hexagonal Au3Ta7O19 (P6_3/m, hexagonal), shells: O 2p / PBEsol-1/2 on O 2p / Eg^dir − Eg (PBEsol-1/2, O 2p) 0.19 eV